With BEEF-vdW, we obtain for the (010) surface of LiAg3Ru2O6 (C2/m) (4.4 Å film) (remark: doubtful) a work function of 5.7 eV.
With HSE06, we obtain for the Fe₃Co₂ (110) surface (#123) (4.0 Å thick layer) a work function of 4.6 eV.
With r2SCAN, we obtain for the W₃CrB₄ (100) surface (#44) (7.7 Å thick layer) a work function of 4.6 eV.
With r2SCAN+rVV10, we obtain for the FeAsSe (110) surface (#14) (11.8 Å thick layer) (remark: doubtful) a work function of 5.0 eV.
With r2SCAN, we obtain for a (100) film of Ir2CoNi (about 7 Å thick, with Fe for the outermost Co) (remark: doubtful) a work function of 5.0 eV.
Calculations on the quaternary Heusler TiFeCoSn (110) surface (6.3 Å thick layer) with r2SCAN (remark: doubtful) yield a work function of 4.5 eV.
Calculations on the MgSc₅Ir₄ (110) surface (#123) (8.9 Å thick layer) with r2SCAN+SOC yield a work function of 3.9 eV.
Calculations on the CaAg₂ZnF₈ (010) surface (#12) (10.3 Å thick layer) with PBEsol yield a work function of 7.1 eV.